{"formula": "Tl2Mn2CrS6", "sg": "C2/m", "xc": "DFT (r2SCAN)", "volume magnetization μ0M [T]": 0.49, "electron spin polarisation at εF [%]": 100}
{"formula": "SrEuCl4", "sg": "P4/mmm", "xc": "r²SCAN+rVV10", "principal EFG component Vzz at the Sr site [×10²¹ V/m²]": -0.10, "η of the EFG at Sr": 0.00, "magnitude of the Sr quadrupole coupling constant [MHz]": 0.737, "highest ν_NQR(Sr) [MHz]": 0.123, "principal EFG component Vzz at the Eu site [×10²¹ V/m²]": 0.187, "η of the EFG at Eu": 0.00}
{"formula": "Sc5HfNi6", "sg": "Immm", "xc": "DFT (r2SCAN)", "formation energy [eV/atom]": -0.46}
{"formula": "Y4PtTe3", "sg": "Cmmm", "xc": "r²SCAN+rVV10", "formation energy [eV/atom]": -1.51}